Computed values

bare wurtzite ZnO(10-10), C atom (in CH3O; bonded to 3 H and O) of the adsorbed product of the step MeOH → OMe* + H* (MeOH dissociates at a bond to H), coverage 0.75 per nm² by HSE06 ΔSCF on r2SCAN+rVV10 geometries (remark: not checked against measurements; the product may have lower forms) => core-level C 1s binding-energy shift (relative to C bonded to 3 H and O in gaseous MeOH) -1.61 eV
initially adsorbate-free Mo(100) slab with S added at an areal density of 7.6 nm⁻², recoil ejection of MoS from the surface, whole MoS group kicked away from the surface along its normal, ligands shared with neighbours included, 9 Mo-Mo, 3 Mo-S and 4 S-Mo surface bonds, Mo 1.25 Å below the topmost atom, 0.79 nm² slab cell at 0 K, single trajectory, 10.25 eV recoil by r2SCAN molecular dynamics => kinetic energy of the MoS along the normal (at 145.3 fs) 1.40 eV, kinetic energy of the MoS along the normal (at 181.69 fs) 1.05 eV, kinetic energy of the MoS along the normal (at 223.14 fs) 0.88 eV
Si on Al's site near the interface of amorphous Al2O3 on amorphous InGa3Zn2O8, 1.2 Å into the amorphous Al2O3 from interface 2, at a site bonded to 4 O by r2SCAN (remark: one site in one model; shallow levels aren't counted) => stable charge across the gap of amorphous InGa3Zn2O8 1 e
hydroxylated monoclinic HfO<sub>2</sub>(-111) with terminal and bridging OH densities of 2.3 and 2.3 nm⁻² respectively, band of the O-H stretch of hydrogen-bonded OH bonded to two Hf (the 2nd highest in wavenumber of 3 such; one mode per cell) at the reacting site after the step O-H* + TaCl5 → O-TaCl4* + HCl, slab model with a cell area of 1.3 nm² by PBEsol (remark: not checked against measurements; the product may have lower forms) => infrared intensity (per cell, field normal to the surface) 17 km/mol
bare Ru(10-10) surface, ordered monolayer of the thiol C8H18S (R-SH → RS* + ½ H2, R = octyl), 4.36 molecules per square nanometre, with 1 in the computational cell by optB88-vdW on rev-vdW-DF2 geometries (remark: not checked against measurements; noisy by about 0.05 eV) => work function of the uncoated surface 5.04 eV
Rh(CH<sub>2</sub>CHCH<sub>2</sub>)(CO)<sub>2</sub>* dissociation to Rh(CH<sub>2</sub>CHCH)(CO)<sub>2</sub>* + H* on NH/Rh(211) with 7.5 NH species/nm², periodic surface cell of 1.07 square nanometres by RPBE//rev-vdW-DF2 (remark: the layer rearranges into a higher form than its reference, and a lower one may exist; it binds differently on the clean surface) => energy of the transition state less that on the clean surface, both relative to the gas 3.05 eV
an O vacancy with added H near the interface of amorphous HfO2 on amorphous Al2O3, 5.5 Å into the amorphous HfO2 from interface 1 by r2SCAN (remark: one site in one model; a lower structure may be missing; the passivant doesn't stay bonded at the defect; includes a wider rearrangement of the stack; an unsure charge correction; not checked against measurements) => passivation reaction energy (negative if exothermic) exchanging atoms with H2 molecules (Fermi level at mid-gap of amorphous HfO2) -0.24 eV
amorphous In-Ga-O with In:Ga = 2:1, In atom (bonded to 5 O; 3.10 Å from the defect) at interstitial H (charge -1; as a hydroxyl; nearest metals Ga at 2.5 Å, In at 2.7 Å, In at 2.8 Å, In at 3.0 Å and In at 3.1 Å) by LAK on r2SCAN geometries (remark: such values missed their lab check, which had only other elements; a learned potential made the glass; it may ionize in a larger cell; metals trap two of the electrons, and in HSE06 such forms are almost never as stable as charge +1; includes a lasting rearrangement of the glass) => quadrupole coupling C_Q of ¹¹⁵In -162 MHz
pristine am-Al<sub>2</sub>O<sub>3</sub> surface, C atom (in C5H7O2; bonded to O and 2 C; one of 2 alike) of reacted acetylacetone (enol) (split into C5H7O2 (on Al) and H (on O)), adsorbate coverage of 0.90 per nm² by r2SCAN ΔSCF on r2SCAN+rVV10 geometries (remark: not checked against measurements; one small patch, and a learned potential made the glass; other products may be lower; less sure, as electrons probably drifted into a level that the hole pulls down) => core-level C 1s binding-energy shift (relative to C bonded to O and 2 C in gaseous Hacac, C-O 1.25 Å, C-C 1.43 to 1.50 Å) 0.47 eV, final-state (screening) part of the C 1s shift (relative to C bonded to O and 2 C in gaseous Hacac, C-O 1.25 Å, C-C 1.43 to 1.50 Å) -0.98 eV
HfF<sub>4</sub> (100) surface, reaction Hf(CF3COO)4* → Hf vacancy + Hf(CF3COO)4(g) at a top Hf atom (originally bonded to 6 F), in-plane supercell area: 1.52 nm2 by HSE06-D3(BJ)//r2SCAN+rVV10 (remark: not checked against measurements; a state may be metastable) => desorption energy of the etch product 3.88 eV
aqueous cleavage of the Si-O bond of Si(NH2)3-OSiH3 (a cluster model of silicon oxynitride) by HO2⁻ (keeping its O-O bond), with 3 extra explicit water molecules and 1 M etchant, via an associative route by ωB97M-V/SMD//B3LYP-D4 (remark: this method missed its lab check; probably overstates the barrier, as another protonated group would leave first) => gas-phase electronic part of the Gibbs energy barrier at 25 °C 49.1 kJ/mol, continuum solvation part of the Gibbs energy barrier at 25 °C 9.5 kJ/mol, zero-point part of the Gibbs energy barrier at 25 °C 2.4 kJ/mol, thermal enthalpy part of the Gibbs energy barrier at 25 °C -3.4 kJ/mol, entropic (-TΔS) part of the Gibbs energy barrier at 25 °C 9.7 kJ/mol
2H-MoTe2 (P63/mmc) with Se on 1% of the Te sites (2.6×10²⁰ cm⁻³), bulk layered crystal, periodic array of neutral dopants, at the undoped r2SCAN+rVV10 lattice, no spin-orbit coupling by r2SCAN on r2SCAN+rVV10 geometries (remark: not checked against measurements) => energy of the conduction valley at K relative to the band edge (undoped host) 0.138 eV, change on doping in the energy of the conduction valley at K relative to the band edge -0.010 eV, depth of the valence valley at K below the valence band edge (undoped host) 0.071 eV, change on doping in the depth of the valence valley at K below the valence band edge 0.006 eV
amorphous In-Zn oxide (In:Zn = 1:3), O atom (of a hydroxyl; neighbours Zn at 2.07 Å (which has 4 O), In at 2.22 Å (6 O), In at 2.35 Å (6 O); H at 0.974 Å; 0.97 Å from the defect) at interstitial H (charge +1; as a hydroxyl; nearest metals Zn at 2.4 Å, In at 2.5 Å, Zn at 2.5 Å, In at 2.6 Å and Zn at 3.0 Å) by r2SCAN (remark: not checked against measurements; a learned potential made the glass; without the cell's charged background, about 0.2 eV higher per unit of positive charge; with the core hole its sign may differ) => initial-state O 1s binding-energy shift (relative to its element's mean in the defect-free film) 1.36 eV, initial-state O 1s binding-energy shift (relative to the same atom without the defect) 1.64 eV
3C-SiC(001)-2×1 with the rest of the surface covered by H, reaction CH3* + H* → CH2* + H2(g) (elimination from an adsorbed fragment; the group's H leaves with the other site's H) at the two atoms of one dimer (Si-CH3 and Si-H), 1.52 nm² simulation cell by rev-vdW-DF2//r2SCAN+rVV10 (remark: not checked against measurements; a spin crossing wasn't calculated) => activation barrier 3.31 eV, reverse barrier (from the adsorbed products) 0.02 eV
h-BN [P63/mmc], C on B's site next to N on B's site, at the measured lattice, charge 0, spin 1/2, about C1 symmetry by HSE06 => net spin on all the B atoms 0.13 electrons, net spin on all the C atoms 0.03 electrons, net spin on all the N atoms 0.83 electrons
Ge(100)-(2×1), with one OH and one H on each dimer, and every OH on the same side of the row, Cl atom (in Cl2HSi; bonded to Si; one of 2 alike) of reacted SiH2Cl2 (split into Cl2H2OSi (with OH from the slab, with no bond to the surface) and H (on Ge)), coverage 0.78 per nm² by HSE06 ΔSCF on r2SCAN+rVV10 geometries (remark: its lab check passed, but had no case like this; other products may be lower) => core-level Cl 2p3/2 binding energy (from the vacuum level of the adsorbate-free surface, calibrated to one measured line) 204.93 eV